Crystal & Space group & System & Functional & Remark & Result \\
\hline
Li4Ca2MgSi2N6 & C2/m, monoclinic & point defect In_Si, on 1 of 4 sublattice sites & SCAN & - & total spin moment ms of the cell 1 μ_B; largest local magnetic moment (spin contribution) 0.187 μ_B \\
Ru5NiAl6 & P4/mmm, tetragonal & point defect Fe_Ru (site 3 of 3), on 1 of 20 sublattice sites & LDA & doubtful & total spin moment ms of the cell 1.889 μ_B \\